First-principles data

Task: estimate the r2SCAN meta-GGA result for LaO4Ta (C2/c).
Answer: mean Bader charge (La) 2.24 e, mean Bader charge (Ta) 2.93 e and mean Bader charge (O) -1.29 e

Task: estimate the r2SCAN meta-GGA result for B2FeTa2 (Immm).
Answer: unscreened plasma energy of free electrons 4.39 eV, least unscreened plasma energy over polarisations 4.29 eV, lowest plasmon 23.18 eV, sunlight absorbed by an opaque piece 45 %, daylight through a 10 nm film 26 % and width of hyperbolic range 0.00 eV

Q: What does r2SCAN meta-GGA give for NaCaInBr6 (P-31c)?
A: The r2SCAN gap without the coupling is 3.13 eV.

Q: What does r2SCAN+U give for MgMn5O24P6Ti (P1)?
A: The mean Bader basin volume (Mg) is 4.4 Å³, the mean Bader basin volume (Mn) is 9.9 Å³, the mean Bader basin volume (Ti) is 6.8 Å³, the mean Bader basin volume (P) is 2.8 Å³ and the mean Bader basin volume (O) is 15.8 Å³.